Sr2FeH6 [Fm-3m] / B3LYP / computed band gap: 4.02 eV
ordered Sn0.5Ge0.5Se0.5Te0.5 [P21/m], ε = +2% along [010], all other strain components zero / r²SCAN+rVV10 / computed band gap: 0.62 eV
ordered Mg0.5Cd0.25Zn0.25O [P3m1] / PBEsol+D3(BJ) / formation energy: -2.00 eV per atom
Na2ZrSe3 [C2/m] / DFT (PBEsol) / computed band gap: 1.24 eV
ordered GaSe0.5S0.5 [P2/m] / HSE06+D3 / volume: 23.5 Å³ per atom
LaLuCo2Si2 [Imma] / PET-OMat-S (machine-learned potential) (remark: doubtful: it relaxed to a cell whose proportions differ from the given one's by over 8%) / shear modulus (Hill average): 44.35 GPa / Young's modulus (Hill average): 110.2 GPa / highest zone-centre vibration of the computed cell: 360.1 cm⁻¹ / energy of mixing from LaCoSi and LuCoSi in the P4/nmm structure: 30.63 meV/atom / Poisson's ratio (Hill average): 0.242 / longitudinal speed of sound in a polycrystal: 4.187 km/s
Na4ZnSb2 [R-3m] / PET-OMAD-S (machine-learned potential) (remark: without LO-TO splitting) / highest zone-center phonon: 288 cm⁻¹
CaCd2ZnTe4 [I-4] / PET-MAD-S 1.6 (machine-learned potential) (remark: without LO-TO splitting) / highest zone-center phonon: 215 cm⁻¹
Sc4Pd3PtBi4 [P-43m], fixed Gd4Pd3PtBi4 cell / PET-OMat-S (machine-learned potential) (remark: without LO-TO splitting) / highest zone-center phonon: 177 cm⁻¹
La2Pt2Mg [Immm] / DFT (PBEsol) / formation energy: -0.89 eV per atom
NbMnRu2 [P4/mmm] / AM05 (remark: doubtful: it includes the strain energy of another functional's geometry) / formation energy: -0.10 eV per atom
TiRhAg2 [I4/mmm], at 1.5 GPa / DFT (r2SCAN) (remark: doubtful) / lowest optical phonon at the zone centre (negative if imaginary): 52.08 cm⁻¹
Sr2Li2CoO2S2 [I4/mmm], +1.5% [001] uniaxial strain / DFT (r2SCAN) / volume: 16.3 Å³ per atom
ordered Ga0.75Al0.25P0.25Sb0.75 [Cm], -2% (010) biaxial strain / PET-OMat-S (machine-learned potential) / lowest optical phonon at the zone centre (negative if imaginary): 42.38 cm⁻¹
Sn2GeSTe2 [P3m1], at 2 GPa / HSEsol / computed band gap: 0.43 eV
ZnPb2S3 [Immm] / LAK (remark: doubtful: it includes the strain energy of another functional's geometry) / formation energy: -0.69 eV per atom
Ca2PCl [R-3m] / PET-OMAD-S (machine-learned potential) / volume: 24.5 Å³ per atom
CsLi2CeCl6 [R-3] / PBE0 / computed band gap: 5.68 eV
argutite (GeO2), shear strain of +3% between the [001] and [100] directions / MACE-MPA-0 (machine-learned potential) / lowest optical phonon at the zone centre (negative if imaginary): 158.9 cm⁻¹
ScGaN2 [R-3m], +2.4% uniaxial strain along [11-20] / SCAN+rVV10 / energy relative to the unstrained cell: 4.382 meV/atom / uniaxial stress, positive in tension: 6.142 GPa
Sb2Se2Te [R-3m] / rev-vdW-DF2 / computed band gap: 0.15 eV
ordered AlAs0.6Sb0.4 [Imm2] / BEEF-vdW / formation energy: -0.33 eV per atom
MgFePt2 [P4/mmm] / DFT (LDA) / magnetic moment: 0.85 μB per atom
Ti2GaN [P63/mmc] / hybrid DFT (HSE06) / density of states within about 0.2 eV of the Fermi level: 0.325 states/eV per atom